DFT results

r²SCAN gives a (1 0 0)-oriented surface of CaCu$_2$Al$_2$ (#139) (t$_{film}$ = 4.1 Å) (remark: doubtful) an electronic density of states near the Fermi level (within about 0.2 eV) of 0.585 states/eV per atom.

SOGGA predicts that a neutral C interstitial ($\mathrm{C_{i}}$) in NbTi$_5$Si$_6$ (#71) (relative to the pure elements, supercell of 24 atoms) (remark: doubtful: it includes the strain energy of another functional's geometry) has a formation enthalpy of 1.67 eV.

r2SCAN+SOC gives a (1 0 1)-oriented surface of Pd$_3$CuIn$_2$ (#123) (t$_{film}$ = 9.2 Å) a surface formation energy of 1.43 J/m^2.

PBEsol gives MnZnSnO$_4$ (#74) an electronic density of states near the Fermi level (within about 0.4 eV) of 0.193 states/eV per atom and a highest spin moment of any atom of 4.121 μB.

HSE06 predicts that a slab model of the (10$\bar{1}$0) surface of Nb$_2$CoAl$_3$ (film thickness ~13 Å, plane indexed on the ordered lattice) has an electronic density of states near the Fermi level (within about 0.2 eV) of 0.383 states/eV per atom.

rMGGAC predicts that silicon(IV) sulfide (#14) has a harmonic average of the effective mass of holes over crystal directions of 1.665 m_0.

r2SCAN+SOC predicts that Li substituting for Ag in Mg2Au2Ag (P4/mbm) (1 in 8) has an electronic density of states near the Fermi level (within about 0.4 eV) of 0.289 states/eV per atom.

r²SCAN gives the neutral Y vacancy ($\mathrm{V_{Y}}$) (next to 7 Pd, 6 Y and 1 Zn) in Y$_3$Pd$_2$Zn (#164) (36-atom host supercell) an electronic density of states near the Fermi level (within about 0.4 eV) of 0.644 states/eV per atom.